DFT results

r2SCAN meta-GGA gives the F-43m ZnSe host with bromine incorporated at 3.12% of the selenium lattice positions (6.9×10²⁰ cm⁻³) (periodically repeated neutral dopants, lattice constants fixed at the undoped r2SCAN values, no SOC) (remark: the same calculation in HSE06 missed its lab check) a theoretical doping-induced band gap change between the host-like band edges of -0.005 eV.
PBEsol on r2SCAN geometries predicts that Zr migration by the vacancy mechanism in W in Pm-3n (on W's site, paired with a vacancy of W) (remark: the same calculation in r2SCAN missed its lab check on differences between solutes) has an activation energy of diffusion with equilibrium vacancies of 6.68 eV and a diffusion activation energy at constant vacancy concentration of 2.92 eV.
r2SCAN+rVV10 gives a gain peak (mostly the umbrella of CH3 bonded to C) in the infrared difference spectrum (after less before, reacting groups only, field normal to the surface, 20 cm-1 line width) of the step O-MoCl4* + AlEt3 → O-MoEtCl3* + AlEt2Cl (earlier: MoCl5 binds at O-H and loses Cl as HCl) on α-cristobalite SiO2(101) surface with 4.9 single silanol groups per nm² (cell covering 1.6 square nanometres) (remark: such values missed their lab check in r2SCAN+rVV10; the product may have lower forms) a harmonic vibrational frequency of 1383 cm-1.
DFT (PBEsol) predicts that the band of the antisymmetric stretch of H bonded to Mo and Si (mixed with the symmetric stretch of H bonded to Mo and Si; 2 modes per cell) at the reacting site after the step SiH2Cl2 → SiH2Cl* + Cl* on pristine Mo(110) slab (cell covering 1.1 square nanometres) (remark: not checked against measurements; the product may have lower forms) has an I_IR per cell (E ⊥ surface) of 5.7 km/mol.
LAK with a full core hole on r2SCAN geometries gives an O atom (neighbours In at 2.00 Å (which has 5 O), In at 2.12 Å (5 O), In at 2.15 Å (6 O)) in amorphous In-Ga-Zn oxide (In:Ga:Zn = 4:1:1) (defect-free, quenched sample 6, 1 eV broadening, energy scale calibrated to ZnO's measured peak) (remark: not checked against measurements; a learned potential made the glass) an O K-edge XAS peak cross-section (1st of 4 peaks) of 0.75 Mb, an O K-edge absorption cross section at the 2nd of 4 peaks of 0.61 Mb, an O K-edge XANES peak cross-section (peak 3 of 4) of 0.82 Mb and a maximum cross-section of the 4th of 4 peaks in the O K-edge absorption spectrum of 0.49 Mb.
r2SCAN meta-GGA predicts that an O atom (bonded to 3 Ga; 2.83 Å from the defect) at an O vacancy with one H 4.0 Å away (charge -1; as H on metal; the missing O was bonded to 1 Ga and 2 Zn; the metals nearest to the vacant site are Zn at 1.4 Å, Zn at 1.7 Å, Ga at 2.1 Å, Ga at 3.1 Å and Zn at 3.2 Å) in amorphous gallium zinc oxide with an atomic Ga:Zn ratio of 1:2 (remark: not checked against measurements; a learned potential made the glass; metals trap two of the electrons, and in HSE06 such forms are almost never as stable as charge +1; without the cell's charged background, about 0.2 eV higher per unit of positive charge; with the core hole its sign may differ) has an O 1s binding energy shift in the initial-state approximation, relative to the O mean in the pristine film of 0.14 eV and an initial-state O 1s core-level binding energy shift relative to the same atom in the defect-free structure of -0.01 eV.
r2SCAN with HSE06 band edges gives Fe in an interstitial position (Fe_i) in B-niobium(V) oxide (remark: a lower state may be missing; less sure for a partly filled d or f shell; an unsure finite-size correction; a charge may not be stable; the host's gap is unsure) a (+5/+4) charge transition level above the VBM of 1.29 eV and a (+5/+4) charge transition level below the CBM of 2.77 eV.
r2SCAN+rVV10 gives a polar orthorhombic Hf0.5Zr0.5O2(001) thin film (space group Pca2_1) with silicon-terminated CoSi2(001) top and bottom electrodes shorted together (8 cation planes thick, ordered alloy, fluorite-type CoSi2 strained to fit the film, abrupt single-domain model, polarization counted from cubic fluorite, with 1/2 H added for each outermost cation at its top interface, polarized toward the top interface, at the interface that the polarization points away from) (remark: not checked against measurements; the electrode is strained by up to 5.1%) a Hf(film)–Si(electrode) contacts per unit interface area of 11.4 per nm², a d_min(Hf_film–Si_electrode) of 3.20 Å and an avg. contact length, film Hf to electrode Si of 3.30 Å.